Computed values

At the PBE+D3(BJ) level, trigonal ZrSnO4 (space group P-3m1) ((0001) biaxial strain, ε = -1.5%) shows an energy relative to the unstrained cell of 8.264 meV/atom and a mean in-plane stress, positive in tension of -6.216 GPa. According to GGA-PBEsol, AlTaO4 (space group Pbcn) (+1% biaxial strain in the (010) plane) has an energy relative to the unstrained cell of 2.560 meV/atom and a mean in-plane stress, positive in tension of 4.384 GPa. At the GGA-PBEsol level, orthorhombic ScVSiGe (space group Pmc21) ((100) biaxial strain, ε = -2.4%) shows an energy relative to the unstrained cell of 12.56 meV/atom and a mean in-plane stress, positive in tension of -5.590 GPa. According to PET-OMAD-S+D3(BJ) (machine-learned potential), hexagonal InGaSSe (space group P-6m2) ((0001) biaxial strain, ε = -0.75%) has an energy relative to the unstrained cell of 0.890 meV/atom and a mean in-plane stress, positive in tension of -0.814 GPa. According to GFN1-xTB (tight binding), orthorhombic In7NP6 (space group Imm2) ([010], [001] shear strain component = +2.4%) has an energy relative to the unstrained cell of 1.489 meV/atom and a shear stress of 0.789 GPa. At the GGA-PBE level, Cs2O (space group R-3m) (-1% biaxial strain in the (0001) plane) shows an energy relative to the unstrained cell of 0.754 meV/atom and a mean in-plane stress, positive in tension of -0.255 GPa. According to GGA-PBEsol, Sr2SnTiO6 (space group I4/m) (-0.5% biaxial strain in the (100) plane) has an energy relative to the unstrained cell of 0.762 meV/atom and a mean in-plane stress, positive in tension of -1.703 GPa. At the GGA-PBEsol level, trigonal SnGe9Si2 (space group P3m1) ((0001) in-plane biaxial strain of +2.4%, no out-of-plane cell relaxation) shows an energy relative to the unstrained cell of 12.68 meV/atom and a mean in-plane stress, positive in tension of 3.535 GPa. According to PET-OMat-S (machine-learned potential), L10 VIr (space group P4/mmm) ((001) in-plane biaxial strain of +1.5%, no out-of-plane cell relaxation) has an energy relative to the unstrained cell of 10.83 meV/atom and a mean in-plane stress, positive in tension of 8.143 GPa. According to GGA-PBEsol, monoclinic Ni4SiGe3 (space group Pm) ([010] axis strained uniaxially by -1%) (remark: doubtful) has an energy relative to the unstrained cell of 0.278 meV/atom. According to PET-MAD-S 1.6 (machine-learned potential), Ti4CN (space group I-4m2) (+1% uniaxial strain along [100]) has an energy relative to the unstrained cell of 1.223 meV/atom and a uniaxial stress, positive in tension of 3.150 GPa. According to PET-OMat-S (machine-learned potential), monoclinic Pt2Ni2GeSi3 (space group Pm) ((010) biaxial strain, ε = -1%) has an energy relative to the unstrained cell of 1.556 meV/atom and a mean in-plane stress, positive in tension of -1.746 GPa. According to GGA-PBE, rhombohedral SrZrN2 (space group R-3m) ((0001) biaxial strain, ε = -2.4%) has an energy relative to the unstrained cell of 20.02 meV/atom and a mean in-plane stress, positive in tension of -9.351 GPa. According to RPBE, sphalerite zinc selenide ((001) biaxial strain, ε = -2%) has an energy relative to the unstrained cell of 3.978 meV/atom and a mean in-plane stress, positive in tension of -1.289 GPa. According to PET-OMAD-S (machine-learned potential), tetragonal K3NbO8 (space group I-42m) ((110) in-plane biaxial strain of +2%, no out-of-plane cell relaxation) has an energy relative to the unstrained cell of 2.246 meV/atom and a mean in-plane stress, positive in tension of 1.151 GPa. According to GFN1-xTB (tight binding), ZrTi3O8 (space group P-4m2) (+1.2% biaxial strain in the (001) plane) has an energy relative to the unstrained cell of 1.641 meV/atom and a mean in-plane stress, positive in tension of 1.989 GPa. According to PET-OMat-S (machine-learned potential), orthorhombic WMoRu2Co4 (space group Amm2) ((001) biaxial strain, ε = +1%) has an energy relative to the unstrained cell of 3.947 meV/atom and a mean in-plane stress, positive in tension of 4.967 GPa. At the CHGNet 0.3.0+D3(BJ) (machine-learned potential) level, monoclinic HfPtS4 (space group P2/m) ((100) biaxial strain, ε = -1.5%) (remark: doubtful: it relaxed to a cell whose proportions differ from the given one's by over 8%) shows an energy relative to the unstrained cell of 2.530 meV/atom and a mean in-plane stress, positive in tension of -1.555 GPa. At the GFN1-xTB (tight binding) level, fcc palladium ((001) biaxial strain, ε = -2%) shows an energy relative to the unstrained cell of -0.207 meV/atom and a mean in-plane stress, positive in tension of -0.635 GPa. According to r2SCAN meta-GGA, trigonal Si2SnGe (space group P31m) ((0001) biaxial strain, ε = -1%) has an energy relative to the unstrained cell of 2.775 meV/atom and a mean in-plane stress, positive in tension of -1.885 GPa. At the r2SCAN meta-GGA level, TiOsP (space group P-62m) (-3% biaxial strain in the (10-10) plane, other dimensions held) (remark: doubtful) shows an energy relative to the unstrained cell of 50.55 meV/atom. At the GFN1-xTB (tight binding) level, Co2PtNiSi4 (space group Pm) (-1% biaxial strain in the (010) plane) (remark: doubtful: it relaxed to a cell whose proportions differ from the given one's by over 8%) shows an energy relative to the unstrained cell of 1.615 meV/atom and a mean in-plane stress, positive in tension of -1.629 GPa. At the MACE-MPA-0 (machine-learned potential) level, trigonal NbWAl10 (space group P312) ((0001) in-plane biaxial strain of +1.5%, no out-of-plane cell relaxation) shows an energy relative to the unstrained cell of 6.661 meV/atom and a mean in-plane stress, positive in tension of 4.386 GPa. At the PET-OMAD-S (machine-learned potential) level, SnHfSiO6 (space group P2) (+3% uniaxial strain along [010]) shows an energy relative to the unstrained cell of 2.224 meV/atom and a uniaxial stress, positive in tension of 1.237 GPa. According to GGA-PBE, orthorhombic ScCdInO4 (space group Imma) ([100] axis strained uniaxially by -1.5%) has an energy relative to the unstrained cell of 1.575 meV/atom and a uniaxial stress, positive in tension of -2.267 GPa. At the GFN1-xTB (tight binding) level, monoclinic Si4Ge3Sn (space group Pm) ((100) in-plane biaxial strain of +1.5%, no out-of-plane cell relaxation) shows an energy relative to the unstrained cell of 5.745 meV/atom and a mean in-plane stress, positive in tension of 2.486 GPa. At the PET-MAD-S 1.6 (machine-learned potential) level, Mg3ZnCd2S3Se3 (space group Cm) (+3% uniaxial strain along [010]) shows an energy relative to the unstrained cell of 3.597 meV/atom and a uniaxial stress, positive in tension of 1.545 GPa. At the PET-OMat-S (machine-learned potential) level, Sn6SSe3Te2 (space group C2/m) (-2.4% biaxial strain in the (001) plane) shows an energy relative to the unstrained cell of 6.299 meV/atom and a mean in-plane stress, positive in tension of -1.472 GPa. According to GGA-PBE, rhombohedral KNbO3 (space group R3m) (+1% biaxial strain in the (0001) plane) has an energy relative to the unstrained cell of 1.836 meV/atom and a mean in-plane stress, positive in tension of 2.309 GPa. According to SevenNet-0 (machine-learned potential), trigonal Zn3SeTe2 (space group P3m1) ((0001) biaxial strain, ε = +1%) has an energy relative to the unstrained cell of 1.396 meV/atom and a mean in-plane stress, positive in tension of 0.803 GPa. At the GGA-PBE level, orthorhombic Al4GeSiS10 (space group Pmn21) ((001) in-plane biaxial strain of +1.6%, no out-of-plane cell relaxation) shows an energy relative to the unstrained cell of 3.695 meV/atom and a mean in-plane stress, positive in tension of 1.925 GPa. At the PBE+D3(BJ) level, trigonal HfTiPtSe6 (space group P3m1) ((0001) in-plane biaxial strain of +4.5%, no out-of-plane cell relaxation) shows an energy relative to the unstrained cell of 39.63 meV/atom and a mean in-plane stress, positive in tension of 6.075 GPa.